When an ordered Zr0.5Ti0.5Si(100) slab (space group P21/m) (15.4 Å thick film) is calculated with DFT-LDA (remark: doubtful: it includes the strain energy of another functional's geometry), the surface energy is 2.1 J/m².